Simulation summary

[DFT-r2SCAN] Ta7W [R-3m]: states at Fermi level with spin-orbit coupling = 1.15 per eV per atom, cohesive energy with spin-orbit coupling = 7.54 eV/atom
[DFT-r2SCAN] Ag4Sb3S8 [R-3m]: states at Fermi level with spin-orbit coupling = 0.73 per eV per atom
[DFT-r2SCAN] rhombohedral Au2 Ba3 [R-3c]: states at Fermi level with spin-orbit coupling = 0.69 per eV per atom
[DFT-r2SCAN] hexagonal Pt2 Sn3 Y3 [P-62m]: states at Fermi level with spin-orbit coupling = 0.42 per eV per atom
[DFT-r2SCAN] tetragonal ordered VW0.5Mo2.5 [I4/mmm]: states at Fermi level with spin-orbit coupling = 0.43 per eV per atom
[DFT-r2SCAN] orthorhombic Hf6 Pd1 Rh5 [Immm]: states at Fermi level with spin-orbit coupling = 0.66 per eV per atom
[DFT-r2SCAN] tetragonal Au1 C1 Ru1 Sc2 [P4/mmm]: states at Fermi level with spin-orbit coupling = 0.57 per eV per atom
[DFT-r2SCAN] triclinic Au1 Nb3 Ta3 [P-1]: states at Fermi level with spin-orbit coupling = 0.85 per eV per atom
[DFT-r2SCAN] rhombohedral Co3 Ir1 Zr2 [R-3m]: states at Fermi level with spin-orbit coupling = 0.76 per eV per atom, cohesive energy with spin-orbit coupling = 5.67 eV/atom
[r2SCAN+rVV10] rhombohedral Pt1 S3 Te4 Y8 [R-3m]: states at Fermi level with spin-orbit coupling = 0.39 per eV per atom
[DFT-r2SCAN] orthorhombic Ag4 Po1 Se1 [Amm2]: states at Fermi level with spin-orbit coupling = 0.03 per eV per atom
[DFT-r2SCAN] monoclinic Ga2 Ir1 Y8 [C2/m]: states at Fermi level with spin-orbit coupling = 0.66 per eV per atom